First-principles data

Calculations on WMo (space group Cmmm) with LDA (VWN) yield a density of states within about 0.2 eV of the Fermi energy of 0.562 states/eV per atom and a mean carrier speed at the Fermi energy of 7.614 10⁵ m/s.
Calculations on RbMn3NbO9 (space group Pmn21) with PBE+U yield a volume per atom of 13 Å3/atom.